First-principles data

compound; case; theory; remark; result
aqueous-phase ligand substitution step [Ni(H₂O)₆]²⁺ + C₂H₃N₃ ⇄ [Ni(C₂H₃N₃)(H₂O)₅]²⁺ + H₂O; ligand, in any protonation state: 1,2,4-triazole; r2SCAN-D4/SMD//B3LYP-D4 with no outer waters; "the same calculation in ωB97M-V/SMD missed its lab check; the method's mean absolute error on like measurements is 8.8 log units"; log10 of the association constant at 25 °C 2.0
displacement of one H₂O from [Ga(NO₃)(H₂O)₅]²⁺(aq) by NO₃⁻(aq) to form [Ga(NO₃)₂(H₂O)₄]⁺(aq); ligand, in any protonation state: nitrate; ωB97M-V/C-PCM//B3LYP-D4 with no outer waters; the same calculation in ωB97M-V/SMD missed its lab check; log10 of the association constant at 25 °C 6.3
the aqueous equilibrium [Cu(H2O)4]⁺ + C2H3N ⇌ [Cu(C2H3N)(H2O)3]⁺ + H2O; ligand, in any protonation state: acetonitrile; ωB97M-V/SMD//B3LYP-D4 with 12 explicit outer waters plus a DLPNO-CCSD(T) correction found without them; "the same calculation in ωB97M-V/SMD missed its lab check; the method's mean absolute error on like measurements is 2.3 log units"; log10 of the association constant at 25 °C 5.4
reaction [Ru(C₂O₄)(H₂O)₄]⁺ + C₂O₄²⁻ ⇌ [Ru(C₂O₄)₂(H₂O)₂]⁻ + 2 H₂O in aqueous solution; ligand, in any protonation state: oxalate; ωB97M-V/SMD//B3LYP-D4 with no outer waters; "this method missed its lab check; the method's mean absolute error on like measurements is 8.1 log units"; "log10 of the association constant at 25 °C 20.0; ΔrG° at 25 °C -114.1 kJ/mol"
displacement of one H₂O from [Ga(H₃SiO₄)(H₂O)₅]²⁺(aq) by H₃SiO₄⁻(aq) to form [Ga(H₃SiO₄)₂(H₂O)₄]⁺(aq); ligand, in any protonation state: silicate; r2SCAN-D4/SMD//B3LYP-D4 with no outer waters; "the same calculation in ωB97M-V/SMD missed its lab check; the method's mean absolute error on like measurements is 8.8 log units"; log10 of the association constant at 25 °C 17.2